First-principles data

DFT-r2SCAN run on Li5CrMn3Sb4 (Cm) finished: density = 4.53 g/cm^3, cohesive energy E_c = 2.87 eV/atom